Simulation summary

r2SCAN+D3(BJ)-ATM gives TlAlPAs (R3m) a hole mass (harmonic mean over directions) of 0.102 m_e.
MVS predicts that MgRuSi2O6 (C2/m) has a hole mass (harmonic mean over directions) of 2.209 m_e.
PBEsol gives LiZrPdAl (F-43m) (remark: doubtful) a hole mass (harmonic mean over directions) of 0.889 m_e.
PBEsol predicts that barium hafnium sulfide (BaHfS3) (R-3c) has a hole mass (harmonic mean over directions) of 0.294 m_e.